Computed values

| Compound | Space group | Case | Functional | Bulk modulus [GPa] |
|---|---|---|---|---|
| AuPdPtTi | I-4m2 | - | EAM (force field) | 172 |
| AuPtTaMg | P4mm | superlattice with a 1 + 1 repeat | MACE-MPA-0 (machine-learned potential) | 135 |
| Al2SbAs | P-3m1 | 2 + 2 superlattice | DFT-r2SCAN | 77 |
| CaSrRb2AsP | Pmm2 | superlattice with a 1 + 1 repeat | DFT-r2SCAN | 22 |
| B2 WMo | - | superlattice with a 1 + 1 repeat | EAM (force field) | 295 |
| Ba3Sr3Sn2O2 | R-3m | 1 + 1 superlattice | MACE-MPA-0 (machine-learned potential) | 45 |
| Sn2Ge2SeSTe2 | Pm | superlattice with a 1 + 1 repeat | MACE-MPA-0 (machine-learned potential) | 32 |
| Ga7MgCaSr | Pmm2 | superlattice with a 1 + 1 repeat | PET-OMat-S (machine-learned potential) | 47 |
| V4TaZr | F-43m | superlattice with a 1 + 1 repeat | vdW-DF3-opt1 | 180 |
| CuFeSr2O4 | Amm2 | superlattice with a 1 + 1 repeat | MACE-MPA-0 (machine-learned potential) | 82 |
| Sc2Ni8ZnAu | P-4m2 | 1 + 1 superlattice | SevenNet-0 (machine-learned potential) | 165 |
| Fe2Mn2Sc4Si3Ge | Pm | superlattice with a 2 + 2 repeat | PET-OMat-S (machine-learned potential) | 109 |